DFT results

compound; space group; case; theory; remark; calculated energy gap [eV]; expt.
Ta5Sn; -; (010) film, about 14 Å thick ({110} on the underlying cubic axes), with Nb for the outermost Ta; HSE; -; 0.0; -
Ag₃As₂CsRb₂; #166; -; LDA; -; 1.3; -
GaPtV; #107; (110) surface, 9.8 Å film; HSE; -; 0.0; -
CrWN2; R3m; (11-20) surface, 7.1 Å film; HSE; not the ground state; 0.0; -
AgAl₂Au₂Mg; #164; (112̄0) surface, 9.0 Å film; N12; -; 0.0; -
NiPt₂Ta; #59; (100) surface, 11.0 Å film; HSE; -; 0.0; -
Y4CoNi2Ga; Pmm2; -; HSEsol; -; 0.0; -
AgCu4Al2; I4/mmm; (100) surface, 7.5 Å film; r2SCAN+D3(BJ)-ATM; -; 0.0; -
Ga₂PSb; #122; (110) surface, 8.2 Å film; HISS; -; 1.7; -
Ba₂Mg₆Sn₃; #189; (101̄0) surface, 15.1 Å film; HISS; -; 0.0; -
Ti6Pb2O; P-3m1; -; GGA-PBEsol; -; 0.0; -
AuCu₂Zn; #25; (110) surface, 10.8 Å film; HSE12s; -; 0.0; -
Ba₉Ga₄; #87; (001) surface, 8.4 Å film; HSE; -; 0.0; -
IScTe; #59; two-dimensional structure, 3 layers; HISS; -; 1.8; -
O₄SrTe; #15; (001) surface, 4.1 Å film; HSE03; -; 3.0; -
F₃Ir; #167; -; HSE; -; 3.2; -
CaRh2Ge2; I4/mmm; (100) surface, 4.1 Å film; HSE; -; 0.0; -
HfLa₂MgO₆; -; slab cut parallel to the (112̄0) plane, about 11 Å thick, with S for the outermost O; HSEsol+SOC; -; 4.1; -
Hf6CoIn2; P-62m; -; PBEsol+DMFT; -; 0.0; -
ErPt; #62; (100) surface, 3.5 Å film; PBEsol+SOC; -; 0.0; -
Cu2O3; Fdd2; (010) surface, 5.9 Å film; HSE; -; 1.4; -
MoSe₄Ta; #6; two-dimensional structure, 1 layer; HSE06+D3(BJ); -; 0.0; -
Al2Te3; Cc; (010) surface, 12.7 Å film; HSE; -; 1.8; bulk Al2Te3 (phase not stated): band gap = 2.5 eV
B₄Ni₆PdPt; #38; -; r²SCAN; -; 0.0; -